DFT results

SG4 gives GaRuV(1 0 0) surface (I4mm) (t_film = 10.5 Å) an electronic density of states near the Fermi level (within about 0.2 eV) of 0.727 states/eV per atom. DFT-r2SCAN gives AgBaSn (P4/nmm) an electronic density of states near the Fermi level (within about 0.2 eV) of 0.607 states/eV per atom. DFT-PBEsol predicts that Nb5TaW2(1 0 0) surface (I4/mmm) (t_film = 11.4 Å) has an electronic density of states near the Fermi level (within about 0.2 eV) of 1.040 states/eV per atom. DFT-r2SCAN predicts that AlPd5Zn2(1 0 0) surface (I4/mmm) (t_film = 4.0 Å) has an electronic density of states near the Fermi level (within about 0.2 eV) of 0.399 states/eV per atom. DFT-r2SCAN gives Fe3SiW2(10-10) surface (P6_3/mmc) (t_film = 4.1 Å) an electronic density of states near the Fermi level (within about 0.2 eV) of 0.999 states/eV per atom, a near-EF spin polarization of 0.00 % and a largest atomic spin magnetic moment of 2.940 μB. DFT-PBEsol predicts that the (11-20) surface of TiPdGe (P63mc) (6.3 Å film) has an electronic density of states near the Fermi level (within about 0.2 eV) of 1.060 states/eV per atom. DFT-PBEsol predicts that Ni3Ta2Zn(10-10) surface (P6_3/mmc) (t_film = 4.2 Å) has an electronic density of states near the Fermi level (within about 0.2 eV) of 1.116 states/eV per atom. DFT-PBEsol predicts that CoCuSn4(1 0 1) surface (P4/mmm) (t_film = 10.8 Å) has an electronic density of states near the Fermi level (within about 0.2 eV) of 0.522 states/eV per atom. WC gives V2AuS4 (Imm2) an electronic density of states near the Fermi level (within about 0.2 eV) of 0.699 states/eV per atom. SOGGA gives a (001) film of TiZnBi (about 14 Å thick ({001} on the underlying tetragonal axes), with As for the outermost Bi) an electronic density of states near the Fermi level (within about 0.2 eV) of 0.580 states/eV per atom. DFT-HSE06 gives Ag4CuZn5(1 1 0) surface (P4/mmm) (t_film = 8.3 Å) (remark: doubtful) an electronic density of states near the Fermi level (within about 0.2 eV) of 0.184 states/eV per atom. WC gives AgCuNiSn (Ama2) an electronic density of states near the Fermi level (within about 0.2 eV) of 0.403 states/eV per atom. r2SCAN+D3(BJ)-ATM+SOC gives AlAu2BaGa (I-4m2) an electronic density of states near the Fermi level (within about 0.2 eV) of 0.541 states/eV per atom. DFT-r2SCAN gives a (001) film of CaIn2Ir4Sn4 (about 14 Å thick (on the ordered crystal's own axes), with Si for the outermost Sn) an electronic density of states near the Fermi level (within about 0.2 eV) of 0.431 states/eV per atom. WC gives Ir3W(1 1 1) surface (Pm-3m) (t_film = 8.9 Å) an electronic density of states near the Fermi level (within about 0.2 eV) of 0.657 states/eV per atom. TASK predicts that the (010) surface of ZrPt4Pd (Cmcm) (17.8 Å film) has an electronic density of states near the Fermi level (within about 0.2 eV) of 0.615 states/eV per atom. HISS predicts that Al2CuSc3(1 0 1) surface (P4/mmm) (t_film = 12.3 Å) has an electronic density of states near the Fermi level (within about 0.2 eV) of 0.386 states/eV per atom. BLYP predicts that Al3Co(10-10) surface (P-3m1) (t_film = 14.6 Å) has an electronic density of states near the Fermi level (within about 0.2 eV) of 0.633 states/eV per atom, a near-EF spin polarization of -7.88 % and a largest atomic spin magnetic moment of 0.596 μB. DFT-PBEsol predicts that Hf2CSe (P63/mmc) has an electronic density of states near the Fermi level (within about 0.2 eV) of 0.166 states/eV per atom, a shear modulus (VRH average) of 124.2 GPa, a Hill-averaged Young's modulus of 301.0 GPa, a C11 of 314.0 GPa, a C12 of 85.78 GPa and a C13 of 109.5 GPa. DFT-r2SCAN predicts that a (010) film of PdNi2P (about 8 Å thick (on the ordered crystal's own axes), with Pt for the outermost Pd) has an electronic density of states near the Fermi level (within about 0.2 eV) of 0.578 states/eV per atom. DFT-r2SCAN gives a (10-10)-oriented slab of Al3IrNb2 (ca. 9 Å thick, in the ordered crystal's own setting, outermost Al sites occupied by Ga) an electronic density of states near the Fermi level (within about 0.2 eV) of 0.472 states/eV per atom. TM gives MgTi2C (R-3m) an electronic density of states near the Fermi level (within about 0.2 eV) of 0.556 states/eV per atom and an avg. Fermi velocity vF of 2.676 10⁵ m/s. optB88-vdW gives La6P5S(0 1 0) surface (C2/m) (t_film = 18.9 Å) an electronic density of states near the Fermi level (within about 0.2 eV) of 0.278 states/eV per atom. PBEsol+SOC predicts that CoNi2Ru(11-20) surface (R-3m) (t_film = 7.6 Å) has an electronic density of states near the Fermi level (within about 0.2 eV) of 1.571 states/eV per atom, a largest atomic spin magnetic moment of 1.883 μB and a maximum absolute local orbital moment of 0.088 μB. DFT-HSE06 gives L12 AuCu3 (Pm-3m) an electronic density of states near the Fermi level (within about 0.2 eV) of 0.209 states/eV per atom and an avg. Fermi velocity vF of 10.84 10⁵ m/s. DFT-r2SCAN predicts that Ga3Ir2Pd(1 0 1) surface (P4/mmm) (t_film = 14.0 Å) has an electronic density of states near the Fermi level (within about 0.2 eV) of 0.315 states/eV per atom. rev-vdW-DF2 predicts that Ag3Mg2Sc2(10-11) surface (R-3m) (t_film = 8.1 Å) has an electronic density of states near the Fermi level (within about 0.2 eV) of 0.844 states/eV per atom. DFT-HSE06 gives Au2CaZn5 (Immm) an electronic density of states near the Fermi level (within about 0.2 eV) of 0.330 states/eV per atom. DFT-HSE06 predicts that CaIn4Ni(1 1 0) surface (Cmcm) (t_film = 4.2 Å) (remark: doubtful) has an electronic density of states near the Fermi level (within about 0.2 eV) of 0.547 states/eV per atom. DFT-r2SCAN predicts that a (11-20)-oriented slab of InNTi2 (ca. 9 Å thick, in the ordered crystal's own setting, outermost In sites occupied by Ga) has an electronic density of states near the Fermi level (within about 0.2 eV) of 0.557 states/eV per atom. r2SCAN+rVV10 predicts that IrPtSn4(1 0 1) surface (P4/mmm) (t_film = 7.4 Å) has an electronic density of states near the Fermi level (within about 0.2 eV) of 0.340 states/eV per atom. WC gives the (100) surface of Ta8Ag (I4/mmm) (9.6 Å film) an electronic density of states near the Fermi level (within about 0.2 eV) of 1.045 states/eV per atom.